First-principles data

An In atom (bonded to 5 O at 2.06 to 2.26 Å) in amorphous phase of In-Ga-Zn-O with 10:1:1 cation stoichiometry (no defects, quench #7) was studied in LAK on r²SCAN geometries (remark: such values missed their lab check, which had only other elements; a learned potential made the glass; the sign means little, as η is near 1), where its quadrupole coupling C_Q of ¹¹⁵In equals 204 MHz.

Within HSE06 on r²SCAN geometries, an In atom (bonded to 6 O; 3.92 Å from the defect) at interstitial H (charge -1; as a hydroxyl; nearest metals In at 2.6 Å, In at 2.7 Å, In at 2.7 Å, In at 2.7 Å and In at 2.9 Å) in a-In2O3 (remark: such values missed their lab check, which had only other elements; a learned potential made the glass; it may ionize in a larger cell; metals trap two of the electrons, and in HSE06 such forms are almost never as stable as charge +1; the sign means little, as η is near 1) is found to have a quadrupole coupling C_Q of ¹¹⁵In of 165 MHz.

Within r²SCAN with semicore states, an In atom (bonded to 6 O at 2.13 to 2.32 Å) in amorphous In-Ga-O with In:Ga = 2:1 (no defects, quench #7) (remark: such values missed their lab check, which had only other elements; a learned potential made the glass) is found to have a quadrupole coupling C_Q of ¹¹⁵In of -211 MHz.

An In atom (bonded to 5 O; 3.14 Å from the defect) at interstitial H (charge -1; as H on metal; nearest metals Zn at 1.7 Å, Zn at 1.8 Å, Zn at 2.9 Å, Zn at 2.9 Å and In at 3.1 Å) in amorphous In-Ga-Zn oxide (In:Ga:Zn = 5:1:6) was studied in r2SCAN (remark: such values missed their lab check, which had only other elements; a learned potential made the glass; usually not the lowest form at this charge), where its quadrupole coupling C_Q of ¹¹⁵In equals 198 MHz and its field-gradient asymmetry η equals 0.43.

An In atom (bonded to 6 O; 3.54 Å from the defect) at interstitial H (charge -1; as H on metal; nearest metals Ga at 1.7 Å, Zn at 1.8 Å, Ga at 2.7 Å, Ga at 3.1 Å and In at 3.2 Å) in amorphous phase of In-Ga-Zn-O with 2:3:1 cation stoichiometry was studied in HSE06 on r²SCAN geometries (remark: such values missed their lab check, which had only other elements; a learned potential made the glass; usually not the lowest form at this charge), where its quadrupole coupling C_Q of ¹¹⁵In equals -246 MHz.

An In atom (bonded to 5 O at 2.08 to 2.27 Å) in amorphous phase of In-Ga-Zn-O with 4:1:1 cation stoichiometry (no defects, quench #5) was studied in r²SCAN with semicore states (remark: such values missed their lab check, which had only other elements; a learned potential made the glass), where its quadrupole coupling C_Q of ¹¹⁵In equals -272 MHz.

Within r²SCAN with semicore states, an In atom (bonded to 6 O at 2.09 to 2.43 Å) in amorphous phase of In-Ga-Zn-O with 3:2:1 cation stoichiometry (no defects, quench #3) (remark: such values missed their lab check, which had only other elements; a learned potential made the glass; the sign means little, as η is near 1) is found to have a quadrupole coupling C_Q of ¹¹⁵In of 287 MHz.

Within HSE06 on r²SCAN geometries, an In atom (with a share of the trapped electrons; neighbours O at 2.11, 2.12, 2.25 and 2.26 Å; nearest metal Ga at 2.67 Å; 3.15 Å from the defect) at interstitial H (charge -1; as a hydroxyl; nearest metals Ga at 2.3 Å, Ga at 2.5 Å, In at 2.5 Å, In at 3.2 Å and In at 3.2 Å) in amorphous In-Ga-O with In:Ga = 1:1 (remark: such values missed their lab check, which had only other elements; a learned potential made the glass; metals trap two of the electrons, and in HSE06 such forms are almost never as stable as charge +1; includes a lasting rearrangement of the glass) is found to have a quadrupole coupling C_Q of ¹¹⁵In of 356 MHz and a field-gradient asymmetry η of 0.30.